First-principles data

PW91 predicts that the (100) face of barium strontium ruthenium oxide BaSrRuO$_{4}$ in I4mm (film 3.9 angstroms in thickness) (remark: doubtful: it includes the strain energy of another functional's geometry) has a specific surface energy of 0.79 J m-2.

DFT (PBE) gives the (010) face of W-Mo compound W$_{3}$Mo in Cmmm (film 9.0 angstroms in thickness) an average nearest-neighbor distance ⟨d$_{NN}$⟩ of 2.685 angstrom, a separation of the film's two opposite outermost atomic planes of 6.608 angstrom and a min. internuclear distance of 2.673 angstrom.